We ran PBEsol on HSE06 geometries on Sn at the Hf position neighboring Sc at the Hf position in monoclinic HfO2 in P21/c (charge 0, spin 1/2, about C1 symmetry, nucleus: Sc with 7 O at 2.05 to 2.34 Å, part of the defect, 2.19 Å from the atom with the most spin) (remark: transition-metal guests' couplings missed their lab check) and found that its Fermi contact hyperfine coupling of ⁴⁵Sc is -8.31 MHz and its axial anisotropic part b of the scandium-45 hyperfine tensor (A∥ = a + 2b) is -0.24 MHz.

We ran r2SCAN on HSE06 geometries on Sc at the Si position neighboring F at the C position in 4H-SiC (4H polytype, charge -1, spin 1/2, on the hexagonal site of Si and the quasi-cubic site of C, about Cs symmetry, nucleus: Sc with 1 F at 2.02 Å and 3 C at 2.13 to 2.17 Å, part of the defect and with the most spin) (remark: transition-metal guests' couplings missed their lab check) and found that its Fermi contact hyperfine coupling of ⁴⁵Sc is 44.9 MHz and its axial anisotropic part b of the scandium-45 hyperfine tensor (A∥ = a + 2b) is 23.5 MHz.

When Sc at the Hf position in ordered Hf0.5Zr0.5O2 in Pc (polar orthorhombic phase, Hf and Zr in alternate (001) planes, charge +1, spin 1, about C1 symmetry, nucleus: Sc with 7 O at 2.08 to 2.25 Å, part of the defect, 2.15 Å from the atom with the most spin) is calculated with HSE06 hybrid DFT (remark: transition-metal guests' couplings missed their lab check; a lower, rearranged state exists), the Fermi contact hyperfine coupling of ⁴⁵Sc is -12.2 MHz and the axial anisotropic part b of the scandium-45 hyperfine tensor (A∥ = a + 2b) is 0.41 MHz.

When Sc at the Sn position in rutile SnO2 in P42/mnm (charge 0, spin 1/2, about Cs symmetry, nucleus: Sc with 6 O at 2.02 to 2.26 Å, part of the defect, 2.26 Å from the atom with the most spin) is calculated with PBEsol on HSE06 geometries (remark: transition-metal guests' couplings missed their lab check), the Fermi contact hyperfine coupling of ⁴⁵Sc is -6.41 MHz and the axial anisotropic part b of the scandium-45 hyperfine tensor (A∥ = a + 2b) is 0.15 MHz.

When Cl on O's site next to Sc on Zr's site in monoclinic ZrO2 in P21/c (charge +1, spin 1/2, on the O site with 3 Zr at a mean 2.09 Å, about C1 symmetry, nucleus: Sc with 6 O at 2.01 to 2.30 Å and 1 Cl at 2.41 Å, part of the defect, 2.3 Å from the atom with the most spin) is calculated with DD-PBE0 on HSE06 geometries (remark: transition-metal guests' couplings missed their lab check; this charge is never the stable one), the Fermi contact hyperfine coupling of ⁴⁵Sc is -7.88 MHz and the axial anisotropic part b of the scandium-45 hyperfine tensor (A∥ = a + 2b) is 0.55 MHz.

When Si at the Al position neighboring Sc at the Al position in aluminum nitride (AlN) (charge 0, spin 1/2, about C1 symmetry, nucleus: Sc with 4 N at 2.05 to 2.13 Å, part of the defect and with the most spin) is calculated with HSE06 hybrid DFT (remark: transition-metal guests' couplings missed their lab check; the orbital term is left out, and may be large), the Fermi contact hyperfine coupling of ⁴⁵Sc is 70.2 MHz and the axial anisotropic part b of the scandium-45 hyperfine tensor (A∥ = a + 2b) is 35.7 MHz.

When Sc on Ga's site next to a vacancy of Ga in wurtzite GaN in P63mc (charge -1, spin 1, about Cs symmetry, nucleus: Sc with 4 N at 1.97 to 2.16 Å, part of the defect, 4.56 Å from the atom with the most spin) is calculated with PBEsol on HSE06 geometries (remark: transition-metal guests' couplings missed their lab check), the Fermi contact hyperfine coupling of ⁴⁵Sc is -1.19 MHz and the axial anisotropic part b of the scandium-45 hyperfine tensor (A∥ = a + 2b) is 1.93 MHz.